Computed values

| crystal | space group | theory | remark | net magnetization [μB per atom] |
|---|---|---|---|---|
| CoFeO(PO4) | C2/c, #15 | r2SCAN+rVV10 | - | 0.0 |
| NiMnGeO4 | Imma, #74 | r2SCAN+U | - | 0.0 |
| KWSbO6 | Cmc2_1, #36 | DFT-r2SCAN | - | 0.0 |
| chalcopyrite-ordered Ga2SbAs | - | DFT-r2SCAN | - | 0.0 |
| TiTcSi2 | Pmc21 | DFT-r2SCAN | - | 0.0 |
| Si2H5O(OH) | Cc, #9 | r2SCAN+D4 | - | 0.0 |
| AgSbO3 (silver metaantimonate) | C2/m, #12 | DFT-r2SCAN | - | 0.0 |
| TaCo2B4 | Immm, #71 | DFT-r2SCAN | - | 0.0 |
| RbZn4As3 | P4/mmm, #123 | DFT-r2SCAN | - | 0.0 |
| LiSrFeF6 | P-31c | r2SCAN+U | the magnetic order is undecided | 0.0 |
| NaCu3CrS4 | P-43m | DFT-r2SCAN | - | 0.0 |
| BaPtSi | P-6m2 | DFT-PBE | - | 0.0 |
| Li2TiO3 (lithium metatitanate) | Imm2, #44 | DFT-r2SCAN | - | 0.0 |
| ErBi2O4Br | P4/mmm, #123 | r2SCAN+rVV10 | 4f moments left out | 0.0 |
| GdB12 (gadolinium dodecaboride) | Fm-3m, #225 | DFT-r2SCAN | - | 0.0 |
| SrTiN2 | P4/nmm | DFT-PBE | - | 0.0 |